{"compound": "low-cristobalite SiO2(101) (single-silanol coverage: 4.9 nm⁻²)", "system": "band of the rock of CH3 bonded to N (mixed with the antisymmetric deformation of CH3 bonded to N; the highest in wavenumber of 3 such; 2 modes per cell) at the reacting site before the step O-Hf(C5H5)(NMe2)2* → O-HfH(C5H5)(NMe2)* + MeN=CH2 (earlier: HfCp(NMe2)3 binds at O-H and loses NMe2 as HNMe2), simulation cell of 1.6 nm²", "method": "DFT (PBEsol)", "remark": "not checked against measurements; rough, from few k-points", "IR intensity per cell summed over both in-plane directions [km/mol]": 44}
{"compound": "Si(100)-(2×1)-H phase with all dimers doubly occupied as H–Si–Si–H", "system": "band of the bend of SiH bonded to three Si (2 modes per cell) at the reacting site before the step Si-H* + Hf(NEtMe)4 → Si-NEtMe* + HfH(NEtMe)3, simulation cell of 1.2 nm²", "method": "rev-vdW-DF2", "remark": "not checked against measurements", "per-cell infrared absorption intensity for light polarized normal to the surface [km/mol]": 0.2}